Simulation summary

Within HSE06, Ag2MgGeSe4 (I-42m, No. 121) is found to have a calculated band gap of 1.19 eV.